DFT results

RPBE//rev-vdW-DF2 run on the reaction cyclo[CCCHCHCHCH]* → CCHCHCHCHC* on Si-terminated C54-TiSi2(111) (remark: the surface itself rearranges; a much lower path may exist) finished: activation energy from the adsorbed reactant = 2.38 eV
DFT (LDA) run on wurtzite Al0.67Sc0.33N doped with O (12.5% of anion sites), charge-compensated by cation vacancies (4.17% of cation sites), unstressed, one Al30Sc16N42O6 SQS, uniform polarity inversion across the flat-layer hexagonal state (remark: the same calculation in r2SCAN+rVV10 missed its lab check; real films switch at far lower fields) finished: intrinsic switching field from the maximum slope of the energy path, forward = 9.1 MV/cm, E_c (intrinsic, max. path slope, backward) = 8.6 MV/cm
r2SCAN+rVV10 run on bare (110) face of RuAl, O atom (in C4H10AlO; bonded to C and Al, and to Al of the surface) of reacted AlMe2(OiPr) (split into C4H10AlO (on Al and Ru) and CH3 (on Ru)), surface coverage 1.00 nm⁻² (remark: other products may be lower) finished: d_O-C = 1.43 angstrom, d_O-Al = 1.84 angstrom, bond length between adsorbate O and surface Al = 1.94 angstrom, Δz above the uppermost heavy atom of the adsorbate-free surface = 2.1 angstrom
transition-state theory on RPBE//r2SCAN+rVV10 run on otherwise clean Si(001)-2×1, with one P atom just under the site, reaction GeH3* → GeH2* + H* (decomposition of an adsorbed fragment; the group's H moves to a surface Si atom that is three or more bonds from its site, and its Ge atom bonds to a surface Si atom that is two bonds from its site) at the two atoms of one dimer (Si-GeH3 and Si-H), 2.36 nm² cell (remark: r2SCAN+rVV10 missed its lab check on barriers; a bare dimer is flat rather than buckled in some state; its electronic state is in doubt) finished: log10 k (k in s⁻¹) at 400 °C = 7.1, log10 k (k in s⁻¹) at 600 °C = 8.4, log10 k (k in s⁻¹) at 800 °C = 9.3, log10 k (k in s⁻¹) at 1000 °C = 9.8